Calculated properties

Cs$_4$IrH$_6$ in R$\bar{3}$c, rhombohedral | r2SCAN+rVV10 | plasma frequency ω$_p$ 2.05 eV | root-mean-square Fermi velocity 4.84 ×10⁵ m/s | λ × ρ$_0$ 57.7 ×10⁻¹⁶ Ω m² | smallest principal plasma frequency 2.02 eV | maximum plasma frequency 2.10 eV | product of resistivity and electron mean free path along the most favourable axis 56.2 ×10⁻¹⁶ Ω m²